NbₓAl₁₋ₓB₂ (x = 0.25) [P6/mmm, #191], configurationally random alloy; r2SCAN; formation energy -0.2 eV per atom
BiLaO₂Te [I4/mmm, #139], configurationally random alloy; r2SCAN; formation energy -2.1 eV per atom
Mo4O11 [Pc]; r2SCAN+U; formation energy -1.9 eV per atom [lab value: Mo4O11 (phase not stated): formation enthalpy = -2807 kJ/mol, or -1.94 eV/atom]
Al₁₄Mg₃O₂₄ [Cm, #8]; r2SCAN; formation energy -3.3 eV per atom